Q: What does RPBE//rev-vdW-DF2 give for CH3C(CH)O adsorbed on Ir(211) (remark: the same calculation in rev-vdW-DF2 missed its lab check)?
A: The formation energy referenced to gas-phase CH4, H2O and H2 is 2.95 eV.

Q: What does HSE06 hybrid DFT give for a-In-Ga-O (In:Ga = 1:2) containing an O_i defect (at a site where it rests at charge 0 as a peroxide ion, with O bonded to Ga at 1.90 Å, Ga at 1.97 Å, and O bonded to In at 2.15 Å, In at 2.26 Å, Fermi level at the conduction band minimum, against ½O2) (remark: a learned potential made the glass; not checked against measurements, and a related check on crystals missed; one site in one model)?
A: The formation energy in charge state 0 is 1.14 eV and the formation energy in charge state -2 is -1.36 eV.

Task: estimate the r²SCAN+rVV10//rev-vdW-DF2 result for W(CO)4 adsorbed on W(110) (remark: the same calculation in rev-vdW-DF2 missed its lab check).
Answer: energy of formation from W(s), CH4(g), H2O(g) and H2(g) 4.44 eV

Q: What does RPBE//rev-vdW-DF2 give for cyclo[CH2CHCHCHCHCH] adsorbed on Si-terminated TiSi(210) (axes b < c < a) (remark: the same calculation in rev-vdW-DF2 missed its lab check)?
A: The formation energy referenced to gas-phase CH4 and H2 is 8.03 eV.